DFT-LDA predicts that the (100) surface of In2GaTe3 [Immm] (6.5 Å film) has a WF of 4.73 eV. DFT-LDA predicts that a (100)-oriented surface of NNbTa [P4/nmm] (6.2 Å film) has a WF of 3.92 eV. GGA-PBE predicts that a (100)-oriented surface of C2GeSi3 [I-4m2] (8.2 Å film) has a WF of 4.48 eV. GGA-PBE predicts that a (001)-oriented surface of AgAsFe [P4/nmm] (12.0 Å film) (remark: doubtful) has a WF of 3.56 eV.